First-principles data

Crystal; Symmetry; experiment; Theory; Incompressibility [GPa]
Al3PAs2; I-4m2; -; r2SCAN; 81
Nb5WCo4; P4/mmm; -; PBEsol; 228
Hf3Ti2C2N3; R3m; -; MACE-MPA-0 (machine-learned potential); 256
Mn2CoPtNi2; P4mm; -; PET-OMat-S (machine-learned potential); 188
W4S2Te3Se3; Pm; -; rVV10; 49
LaB6; Pm-3m; bulk modulus 163.2 GPa (single crystal, 300 K, derived from measured elastic constants, sound velocity); SevenNet-l3i5 (machine-learned potential); 177
Mn5FeCo6; Cmmm; -; MEAM (force field); 183
Ag7Cu; P4/mmm; -; MACE-MPA-0 (machine-learned potential); 86